Cl₃CsCu₂ (Cmcm), under biaxial strain of +1.6% in the (001) plane, other dimensions fixed by r2SCAN meta-GGA (remark: doubtful) => reciprocal of the direction-averaged inverse hole effective mass 4.416 m0
Si₉Sn (I-4) by DFT (PBE) => reciprocal of the direction-averaged inverse hole effective mass 0.208 m0
GeO₄Si (P2₁) by DFT (PBE) => reciprocal of the direction-averaged inverse hole effective mass 2.713 m0
Ga₂N₄ScY (R3m) by DFT (PBEsol) => reciprocal of the direction-averaged inverse hole effective mass 0.492 m0
As₂Li₅Na (P3m1) by DFT (PBEsol) (remark: doubtful) => reciprocal of the direction-averaged inverse hole effective mass 0.443 m0
sulvanite-type Cu₃Se₄Ta by rSCAN => reciprocal of the direction-averaged inverse hole effective mass 0.648 m0
H₄KN₂Rb (Pm), uniaxial ε_[100] = +1.5%, ε⊥ = 0 by r2SCAN meta-GGA (remark: doubtful) => reciprocal of the direction-averaged inverse hole effective mass 1.952 m0
Hf₃S₈Zr, atomically thin sheet by DFT (PBE) => reciprocal of the direction-averaged inverse hole effective mass 0.259 m0
trigonal Se (P3₂21), under biaxial strain of +2.4% in the (0001) plane, other dimensions fixed by r2SCAN+D3(BJ) => reciprocal of the direction-averaged inverse hole effective mass 0.429 m0, ΔE vs. the undeformed cell 0.946 meV per atom, average in-plane normal stress (+ tensile, − compressive) 0.633 GPa; vs experiment: unstrained Se (trigonal, P3121): hole mass = 1.4 m_e (density-of-states)
GeSi₂ (P3m1) by r2SCAN meta-GGA => reciprocal of the direction-averaged inverse hole effective mass 0.178 m0
Ge₃N₈SiSn₂ (Pm), (001) in-plane biaxial strain of -1% by DFT (PBE) (remark: doubtful) => reciprocal of the direction-averaged inverse hole effective mass 1.539 m0
Cd2ZnS3 (I-4m2), +3% uniaxial strain along [100], other dimensions held by DFT (PBEsol) => reciprocal of the direction-averaged inverse hole effective mass 0.306 m0, ΔE vs. the undeformed cell 5.629 meV per atom, uniaxial tensile stress (negative in compression) 2.888 GPa